First-principles data

Within LDA, Y4GaSi3 (Cm) is found to have an electronic DOS in a window of about ±0.4 eV centered on the Fermi energy of 0.578 states/eV per atom and a formation energy referenced to the Cmcm phases of YGa and YSi of -15.08 meV atom⁻¹.